Q: What does r2SCAN+rVV10 give for a shorted capacitor of polar (Pca21) ZrO2 (001) between W(110) electrodes (10 cation planes thick, bcc W strained to fit the film, abrupt single-domain model, polarization counted from cubic fluorite) (remark: not checked against measurements)?
A: The electrode ε_2 (lower principal value, matched to film, tensile +) is 0.8 % and the major principal strain imposed on the electrode to fit the film (positive in tension) is 2.6 %.

Q: What does r2SCAN+rVV10 give for a shorted capacitor of monoclinic (P21/c) Hf0.5Zr0.5O2 (001) between Ir(110) electrodes (8 cation planes thick, ordered alloy, clamped to the polar phase's lattice, twofold axis a along the polar phase's long axis, fcc Ir strained to fit the film, abrupt single-domain model) (remark: not checked against measurements)?
A: The electrode ε_2 (lower principal value, matched to film, tensile +) is -3.6 % and the major principal strain imposed on the electrode to fit the film (positive in tension) is -1.8 %.